Calculated properties

Formula, System, Theory, Remark, Al-F distance at the transition state (a bond that the reaction forms) [Å], F-H distance at the transition state (a bond that the reaction forms) [Å], O-H distance at the transition state (a bond that the reaction forms) [Å], "F-H distance at the transition state (a bond that the reaction breaks, shorter of two) [Å]", "F-H distance at the transition state (a bond that the reaction breaks, longer of two) [Å]", O-Al distance at the transition state (a bond that the reaction breaks) [Å]
amorphous Al₂O₃ with an OH coverage of 7.2 nm⁻², "etch step *Al + *OH + HF(g) + HF(g) → *Al-F + HF(g) + H2O(g) (HF turning OH into H2O, with a second HF as the proton's relay), surface area of 1.11 nm² per cell", r2SCAN+rVV10, "one patch of a glass that a learned potential made; the surface is metastable, as it has a lower form", 2.33, 1.33, 1.23, 1.02, 1.12, 1.80